Calculated properties

Calculations on AlCu (space group I41/amd) with SCAN (remark: doubtful: it includes the strain energy of another functional's geometry) yield a ΔEf of -0.20 eV/atom. Experimentally, AlCu (C2/m) has a formation enthalpy of -9.8 kcal/mol (298 K).
With r²SCAN+D3(BJ), we obtain for InAl3P3As (space group Pmm2) (+1.5% biaxial strain in the (001) plane) a computed energy gap of 1.83 eV.
With GGA-PBEsol, we obtain for In3AlCa2O8 (space group Pm, monoclinic) a hole effective mass mh* harmonically averaged over directions of 2.154 m₀, a Voigt–Reuss–Hill shear modulus of 42.24 GPa, a Hill-averaged Young's modulus of 113.7 GPa, a highest Γ-point phonon frequency of the simulation cell of 661.6 cm⁻¹, a Hill-averaged Poisson ratio of 0.346 and an aggregate compressional wave velocity VP of 5.827 km s⁻¹.
Calculations on CaBa2Se3 (space group P-3m1, trigonal) with GGA-PBEsol yield a hole effective mass mh* harmonically averaged over directions of 0.466 m₀, a Voigt–Reuss–Hill shear modulus of 24.78 GPa, a Hill-averaged Young's modulus of 62.46 GPa, an elastic tensor component C11 of 72.33 GPa and an elastic tensor component C12 of 24.58 GPa.
Calculations on CuMoNbTi (space group F-43m, cubic) (+1% biaxial strain parallel to (001), zero out-of-plane strain) with optB88-vdW yield a D(E) averaged from about 0.2 eV below to about 0.2 eV above EF of 0.999 states/eV per atom, a mean Fermi velocity ⟨vF⟩ of 3.361 10⁵ m/s, an energy difference ΔE with respect to the unstrained lattice of 3.493 meV per atom and an average in-plane stress (σxx + σyy)/2 (tensile > 0) of 3.465 GPa.
Calculations on LaYFe2Ge2Si4 (space group Amm2) with GAM yield a ΔEf of -0.37 eV/atom.
Calculations on RhIr2Fe (space group I-4m2, tetragonal) (pressurized to 6 GPa) with HISS yield a computed energy gap of 0.00 eV.
With PET-OMAD-S (machine-learned potential), we obtain for Ni4AuPdRh2Ge4 (space group I4mm, tetragonal) (+1.6% equibiaxial strain in (001)) a lowest ω_opt(Γ) (< 0 if imaginary) of 64.84 cm⁻¹.
Calculations on Cu3Ti (space group Fm-3m, cubic) (at the lattice parameters of VCu3) with GGA-PBEsol (remark: without LO-TO splitting) yield an ω_max(Γ) of 300 cm⁻¹.
With vdW-DF-C09, we obtain for ZnAu2GeTe2Se2 (space group P1, triclinic) a hole effective mass mh* harmonically averaged over directions of 0.354 m₀.
Calculations on 1T-hafnium disulfide (space group P-3m1, trigonal) (+1.5% equibiaxial strain in (0001)) with PBE0 yield a computed energy gap of 2.78 eV. When unstrained HfS2 (P-3m1) is measured, the band gap is 1.96 eV (indirect).
Calculations on CdMg2P2 (space group P3m1, trigonal) with r2SCAN meta-GGA (remark: without LO-TO splitting) yield an ω_max(Γ) of 318 cm⁻¹.
Calculations on VWTiRu (space group F-43m) with r2SCAN meta-GGA yield a bulk modulus K of 240 GPa.
With PET-OMat-S (machine-learned potential), we obtain for Zn4LaBa (space group P6/mmm, hexagonal) a ΔEf of -0.30 eV/atom.
Calculations on SnIn2CdO6 (space group R3, rhombohedral) with SevenNet-0 (machine-learned potential) yield a volume per atom of 13.4 A^3/atom.
With HSE06 hybrid DFT, we obtain for CdSnO2 (space group I-42d) (on the lattice of CdZnO2) a computed energy gap of 0.00 eV.
Calculations on W3Te4 (space group P63/m) with GGA-PBEsol (remark: without LO-TO splitting) yield an ω_max(Γ) of 205 cm⁻¹.
Calculations on Ta2Se (space group P4/nmm, tetragonal) with vdW-DF3-opt1 yield a D(E) averaged from about 0.2 eV below to about 0.2 eV above EF of 0.646 states/eV per atom.
Calculations on Na2Rb4AsP (space group P-6m2, hexagonal) (at the lattice parameters of K4Na2AsP) with AM05 yield a computed direct band gap of 0.440 eV.
With HSE06 hybrid DFT, we obtain for TlAu5 (space group Cmmm, orthorhombic) a volume per atom of 18.7 A^3/atom.
Calculations on Hf2TaIr (space group P4/mmm) (on the lattice of Hf2TaNi) with r2SCAN meta-GGA yield an ab-plane ρ × λ of 7.418 10⁻¹⁶ Ω m² and a ρλ figure of merit for c-axis transport of 18.73 10⁻¹⁶ Ω m².
With r²SCAN+D3(BJ), we obtain for BaMo2O4 (space group Cmcm) a volume per atom of 12.4 A^3/atom.
Calculations on GaPd2ZnSr (space group I-4m2, tetragonal) with GGA-PBEsol yield a lowest ω_opt(Γ) (< 0 if imaginary) of 70.71 cm⁻¹, a phonon-induced electrical resistivity parallel to the basal plane at 300 K of 11.39 micro-ohm cm, a ρph(300 K) along c of 23.58 micro-ohm cm, an EPC constant λ of 0.373 and an electronic mean free path ℓ at 300 K of 9.663 nm.
With mBJ, we obtain for AlLaS2 (space group Pmn21, orthorhombic) an electron band mass of 1.60 m₀.